Computed values

initially clean InP(110) after adsorption of 2.7 I atoms per nm², A = 1.47 nm² per surface cell by r2SCAN+rVV10 (remark: a rebuilt layer, which a real surface needn't reach) -> average Bader atomic charge before the modification, for lifted surface In bonded to 2 of the added I 0.87 e, mean Bader charge of lifted surface In bonded to 2 I from the added atoms, after modification 1.02 e, average length of the intact In–P back bonds before surface modification (lifted surface In bonded to 2 added I) 2.509 Å, final mean length of the In–P back bonds that survive modification, for surface In lifted and bonded to 2 added I 2.602 Å
clean Co(0001) single-crystal surface, ordered monolayer of the carboxylic acid C7H5F9O2 (R-COOH → RCOO* + ½ H2, R = 1H,1H,2H,2H-perfluorohexyl) by BEEF-vdW on rev-vdW-DF2 geometries (remark: this kind of calculation missed its lab check) -> grafting density giving the lowest per-molecule energy (of 2.72, 3.17 and 3.81) 3.17 molecules/nm²
Si-Si bond cleavage in SiH(SiH$_3$)$_2$-SiH$_3$ (a cluster model of silicon) by HF$_2$⁻ in aqueous solution, associative path, 1 extra explicit water, 1 M etchant by PBE0-D3(BJ)/SMD//B3LYP-D4 (remark: this method missed its lab check; no saddle was found, so a constrained structure stands in for it; with so few waters the separated reactants lie too high, so the etchant seems too reactive) -> Gibbs free energy of TS2 (Si–Si bond cleavage) relative to the separated reactants at 25 °C 127.1 kJ/mol
A-La$_2$O$_3$, Zr$_{\mathrm{La}}$-N$_{\mathrm{O}}$ associate, q = +1, S = 1/2, 6-fold coordinated O site with a mean La–O distance of 2.73 Å, approximate C1 symmetry by DD-PBE0 on HSE06 geometries (remark: this charge is never the stable one) -> N↑ − N↓ summed over all La atoms 0.05 electrons, N↑ − N↓ summed over all N atoms 0.85 electrons, N↑ − N↓ summed over all O atoms 0.11 electrons, N↑ − N↓ summed over all Zr atoms -0.01 electrons
initially clean GaAs(110) after adsorption of 4.4 O atoms per nm², A = 1.35 nm² per surface cell by rev-vdW-DF2//r2SCAN+rVV10 (remark: a rebuilt layer, which a real surface needn't reach; r2SCAN+rVV10 missed its lab check on level shifts) -> vacuum level shift relative to the unmodified surface, referenced to the electrostatic potential deep in the slab 0.06 eV
(101) face of alpha-cristobalite (SiO$_2$) bearing 4.9 fluorine atoms per square nanometer, C atom (bonded to 3 H and N; C-N 1.48 Å) of intact adsorbed Hf(NEtMe)4, 0.61 nm⁻² coverage by PBEsol ΔSCF on r2SCAN+rVV10 geometries (remark: its lab check passed, but had no case like this) -> binding energy E$_b$ of the carbon 1s level with respect to the vacuum level of the surface without adsorbates (calibrated to one measured line) 291.50 eV
bare GaN(10-10), F atom (bonded to W, and to Ga of the surface; F-W 2.07 Å, F-surface Ga 1.98 Å) of intact adsorbed WF6, coverage 1.01 per nm² by r2SCAN ΔSCF on r2SCAN+rVV10 geometries (remark: its lab check passed, but had no case like this; partly dissociated, with a bond stretched by over 18%) -> binding energy E$_b$ of the fluorine 1s level with respect to the vacuum level of the surface without adsorbates (calibrated to one measured line) 690.52 eV
chlorinated (-111) facet of m-HfO$_2$ carrying 9.2 Cl per square nanometre, reaction Hf(OiPr)* + Cl* + iPrOH(g) → Hf(OiPr)2* + HCl(g) at a top Hf atom (originally bonded to 4 O and 3 Cl), A = 1.31 nm² per surface cell by r2SCAN+rVV10 (remark: not checked against measurements; a state may be metastable; includes the strain of a crowded layer; may include a rearrangement of the surface) -> reaction energy for uptake of the ligand -0.07 eV
third intermediate in the aqueous cleavage of the Ge-O bond of Ge(OH)F2-OSiH3 (a cluster model of SiGe's oxide) by water, 3 further explicit waters, in pure water, associative path; at this point: adduct by ωB97M-V/SMD//B3LYP-D4 -> Wiberg bond order between the central Ge and the leaving O 0.54, IAO charge on the central Ge atom 1.76 e, IAO charge q(O) of the leaving atom -0.95 e
ordered AlSb$_{0.5}$As$_{0.5}$ [P-4m2], Ta$_{\mathrm{Al}}$, ordered phase of the alloy by r2SCAN+rVV10 with HSE06 band edges (remark: spin-orbit coupling matters here, and is left out; less sure for a partly filled d or f shell; a charge may not be stable) -> trap level E$_t$ − E$_v$ (1+/2+) 0.21 eV, trap depth E$_c$ − E$_t$ (1+/2+) 1.12 eV
AlH$_2$(CH$_3$O)* → AlH(CH$_3$O)* + H* step on Al-terminated D0₂₃-ZrAl$_3$(110) by r2SCAN+rVV10//rev-vdW-DF2 (remark: the same calculation in rev-vdW-DF2 missed its lab check) -> activation energy from the adsorbed reactant 0.32 eV, transition-state energy referenced to the vapor-phase reactant -2.46 eV
zincblende Si$_{0.5}$Ge$_{0.5}$ [F-43m], V$_{\mathrm{Si}}$-B$_{\mathrm{Si}}$ associate, ordered-alloy cell, N↑ − N↓ equivalent to 1 μB with defect charge 0 and 2 μB with defect charge -1 by r2SCAN + one-dimensional multiphonon theory with HSE06 coupling (remark: the spin is unsure; the carrier changes its orbital on the way; from an extrapolated curve; other routes probably dominate; such values missed their lab check badly, and real capture can be far faster) -> σ$_p$(T = 300 K) for direct multiphonon capture of a hole at a defect of charge -1 2.8e-17 cm²
gas-phase ion-pair formation e⁻ + GaCl2(hmds) → GaCl(hmds)⁺ + Cl⁻ + e⁻, hmds: bis(trimethylsilyl)amido by r2SCAN-D4//ωB97X-D3(BJ) (remark: not checked against measurements) -> thermochemical reaction threshold ΔE(0 K) 7.20 eV
GaP (space group F-43m) doped with 7.7×10²⁰ cm⁻³ Ge occupying 3.12% of the P sublattice, periodic dopants in charge state q = 0, undoped lattice parameters from r2SCAN, w/o SOC by TASK on r2SCAN geometries (remark: not checked against measurements) -> number of free holes per dopant atom 1
Al3Li [Pm-3m], interstitial C next to a vacancy of Li by PBEsol + defect scattering theory (remark: not checked against measurements; probably only metastable against splitting into two defects) -> residual resistivity per atomic percent in the dilute limit 10.3 μΩ cm per at.%
TDMAHf on bare ZrN (100), molecular adsorbate, areal density 0.73 nm⁻² by rev-vdW-DF2 (remark: the same calculation in r2SCAN+rVV10 missed its lab check) -> adsorption energy (negative if bound) -2.97 eV
shorted capacitor of wurtzite Al$_{0.67}$Sc$_{0.33}$N (0001) between a molybdenum (110) bottom electrode and an aluminum (111) top electrode, 8 cation planes thick, ordered alloy with zigzag chains of the rarer cation, bcc Mo and fcc Al strained to fit the film, abrupt single-domain model, polarized away from the top interface by r2SCAN+rVV10 (remark: not checked against measurements; an electrode reconstructed) -> zero-field surface-normal polarization of the local structure at mid-thickness (layered hexagonal P6₃/mmc phase taken as P = 0) 109.8 μC/cm², electric displacement field at the center of the film 111.1 μC/cm², through-thickness strain in the middle of the film relative to bulk strained to the same in-plane lattice 0.3 %
IrO2 [P42/mnm], dissolved Y, rich limits set by the pure elements or spontaneous vacancies, ignoring other compounds by optB86b-vdW on r2SCAN geometries (remark: the same calculation in r2SCAN missed its lab check; this route is in doubt) -> Ir-rich equilibrium activation enthalpy of diffusion via V_Ir, with its most stable site as the zero of energy 7.21 eV, O-rich equilibrium activation enthalpy of diffusion via V_Ir, with its most stable site as the zero of energy 4.37 eV
ZnInGaO4 [R3m], Li on Ga's site, ordered model, charge -2, no free-carrier scattering, 1e20 defects/cm³ by HSE06 (partly with r2SCAN force constants) + T-matrix and Boltzmann transport (remark: the same calculation in r2SCAN missed its lab check on dopants that give free carriers; the real, disordered material conducts heat much less well) -> average defect scattering rate of 1.5 THz phonons from mass contrast alone 0.36 ns⁻¹, average defect scattering rate of 4 THz phonons from mass contrast alone 3.8 ns⁻¹
amorphous oxide with a metal composition of In:Ga:Zn = 10:1:1, O atom (bonded to 3 In and 1 Zn; 2.87 Å from the defect) at an O vacancy (charge +2; the missing O was bonded to 2 In and 1 Ga; nearest metals Ga at 2.1 Å, In at 2.4 Å, In at 2.4 Å, Zn at 2.9 Å and In at 3.5 Å) by r2SCAN meta-GGA (remark: such values missed their lab check; a learned potential made the glass) -> ¹⁷O quadrupolar coupling constant C_Q 1.22 MHz, EFG asymmetry parameter η 0.56
beta-Ga2O3 [C2/m], Ca on Ga's site next to Cl on O's site, charge +2, spin 1, on the Ga site with 4 O at a mean 1.84 Å and the O site with 3 Ga at a mean 1.91 Å, about C1 symmetry, nucleus: O with 2 Ga at 1.89 to 2.00 Å and 1 Ca at 2.18 Å, with the most spin by DD-PBE0 on HSE06 geometries -> a$_{iso}$(¹⁷O) -27.2 MHz, A$_{dip}$(¹⁷O) (A∥ = A$_{iso}$ + 2A_dip) -63.5 MHz, eQV_zz/h at the ¹⁷O nucleus -13.5 MHz, Voronoi spin population of the atom 0.838 electrons
indium gallium oxide (amorphous, 1 In per 5 Ga), Ga atom (bonded to 4 O; 2.49 Å from the defect) at an O vacancy holding one H (charge -1; as H on metal; the missing O was bonded to 1 In and 2 Ga; nearest metals Ga at 1.7 Å, In at 1.8 Å, Ga at 2.2 Å, Ga at 3.2 Å and Ga at 3.3 Å) by LAK on r2SCAN geometries (remark: such values missed their lab check; a learned potential made the glass; metals trap two of the electrons, and in HSE06 such forms are almost never as stable as charge +1) -> C_Q (e²qQ/h) of ⁷¹Ga 25.3 MHz
near-interface Si vacancy, HfO$_2$/SiO$_2$ on (001) Si, in Si, 3.0 Å from interface 1 (upper Si(001) face in contact with SiO$_2$), site coordinated by 4 Si by HSE06 hybrid DFT (remark: one site in one model; a nearby site is lower; a lower state of another sort isn't counted; this method missed its lab check) -> Fermi energy relative to the Si VBM at which charge states 0 and -1 are equally stable 0.62 eV, trap level depth E$_c$ − E$_t$ for the 0/-1 transition, relative to E$_c$ of silicon 0.51 eV, trap energy E$_T$ − E$_V$ for the 0/-1 transition, with respect to the a-SiO$_2$ valence band 4.58 eV, trap depth below the conduction band of amorphous SiO$_2$, 0/-1 transition 2.89 eV, trap energy E$_T$ − E$_V$ for the 0/-1 transition, with respect to the a-HfO$_2$ valence band 3.82 eV, trap depth below the conduction band of amorphous HfO$_2$, 0/-1 transition 1.73 eV
fluorinated rutile SnO$_2$(110) with terminal and bridging F coverages of 4.7 and 4.7 nm⁻², surface Sn atom (bonded to 5 O, and to O of the adsorbate; 1.9 Å below the adsorbate-free surface's top heavy atom) beside reacted MoO2Cl2 (turned into Cl2FMoO2 (with F from the slab, on F and Sn)), 0.78 nm⁻² coverage by r2SCAN ΔSCF on r2SCAN+rVV10 geometries (remark: its lab check passed, but had no case like this; its calibration, in a metal, may not carry over; other products may be lower) -> binding energy E$_b$ of the tin 3d5/2 level with respect to the vacuum level of the surface without adsorbates (calibrated to one measured line) 494.44 eV